Simulation summary

Crystal & Space group & Case & Functional & Remark & Result \\
\hline
α-Al$_2$O$_3$ & - & carbon dopant on an aluminum site neighboring a magnesium dopant on an aluminum site & r2SCAN & C_Al–Mg_Al(-4) has rearranged away from the named sites; the host may rearrange around C_Al–Mg_Al(-4); C_Al–Mg_Al(-4) may not be converged; the host may rearrange around C_Al(-3) & E$_b$ (C$_{Al}^{-3}$ + Mg$_{Al}^{-1}$ ⇌ (C$_{Al}$–Mg$_{Al}$)$^{-4}$, > 0 is attractive) -0.83 eV \\
hexagonal ZrRhSn intermetallic & P$\bar{6}$2c, hexagonal & (11$\bar{2}$2)-oriented surface, Rh termination above Sn and, on the other side, Rh termination above ZrRh & r2SCAN & - & surface energy γ̄ (mean of top and bottom surfaces) 1.42 J m-2; mean direction-averaged surface stress (tensile positive) 1.9 N/m \\
monoclinic La$_3$Ni$_4$Ga$_2$ intermetallic & C2/m, monoclinic & (001)-oriented surface, La termination above Ni & r2SCAN & - & azimuthally averaged tensile surface stress 1.2 N/m \\
tetragonal Sr$_3$In$_2$O$_6$ (strontium indium oxide) & I4/mmm, tetragonal & (103)-oriented surface, Sr termination above 2 O & r2SCAN & - & position of filled surface states above the valence band edge 0.13 eV; E$_{CBM}$ − E$_{SS}$ (lowest unoccupied surface state) 0.66 eV; azimuthally averaged tensile surface stress 0.2 N/m \\
chalcopyrite Ga$_2$AsP & I$\bar{4}$2d, tetragonal & carbon dopant on a phosphorus site, in the growth limit that most favours this defect & r2SCAN with HSE06 band edges & - & formation energy (charge 0, Fermi level at VBM) 2.15 eV; formation energy (charge -1, Fermi level at VBM) 2.18 eV \\
Ti4NiPd & P4/mmm & (001) surface, ending in half a plane of Pd over Ti & r2SCAN & - & surface energy per unit area 1.9 J m-2 \\
rhombohedral Bi6 O12 Te1 & R$\bar{3}$, rhombohedral & tellurium vacancy, in the growth limit that most favours this defect & r2SCAN+rVV10 with HSE06 band edges & - & formation energy (charge +1, Fermi level at VBM) 5.83 eV; formation energy (charge -1, Fermi level at VBM) 8.07 eV; formation energy (charge -6, Fermi level at VBM) 15.33 eV \\
quartz (SiO$_2$) & P3$_2$21, trigonal & carbon dopant on a silicon site neighboring an interstitial sodium atom & HSE06 & C_Si–Na_i can rearrange into a lower defect & E$_b$ (C$_{Si}^{+1}$ + Na$_{i}^{+1}$ ⇌ (C$_{Si}$–Na$_{i}$)$^{+2}$, > 0 is attractive) -0.45 eV; E$_b$ (C$_{Si}^{0}$ + Na$_{i}^{+1}$ ⇌ (C$_{Si}$–Na$_{i}$)$^{+1}$, > 0 is attractive) 0.26 eV; E$_b$ (C$_{Si}^{0}$ + Na$_{i}^{0}$ ⇌ (C$_{Si}$–Na$_{i}$)$^{0}$, > 0 is attractive) 1.89 eV \\